Computed values

When AlCp adsorbed on Al/Co-terminated CoAl(110) is calculated with rev-vdW-DF2 (remark: this method missed its lab check), the formation energy (against AlCp(g)) is -3.00 eV and the formation energy relative to Al(s), CH4(g) and H2(g) is 3.72 eV.
When BBB adsorbed on θ-CuAl2(001) with Al termination is calculated with r2SCAN+rVV10//rev-vdW-DF2 (remark: the same calculation in rev-vdW-DF2 missed its lab check), the formation energy ΔE_f with respect to gaseous BH3 and H2 is -1.37 eV.
We ran DFT-HSE06 on interstitial oxygen in amorphous indium gallium oxide (In:Ga = 3:1) (site hosting a peroxide anion at net defect charge 0, cation–O distances 1.96 Å (Ga) and 2.20 Å (In) for one atom, 1.88 Å (Ga) and 2.56 Å (In) for the other, electron chemical potential at the CBM, ½O2 reference state) (remark: a learned potential made the glass; not checked against measurements, and a related check on crystals missed; a single hole may be bound too weakly; one site in one model) and found that its formation energy at charge -1 is 0.63 eV.
When an isolated surface vacancy on fcc-Al(111) (larger periodic cell containing 150 sites, ideal bulk-truncated surface) is calculated with DFT-r2SCAN (remark: not checked against measurements), the E^f with respect to bulk is 0.52 eV.